Simulation summary

| crystal | symmetry | method | average volume per atom [Å³/atom] |
|---|---|---|---|
| ZrPtGe2 | P4/nmm | MACE-MPA-0 (machine-learned potential) | 18 |